We ran GGA-PBE on Sb-site Sn in marcasite CrSb₂ (1 out of 16) (remark: not the ground state) and found that its substitution energy is 0.31 eV.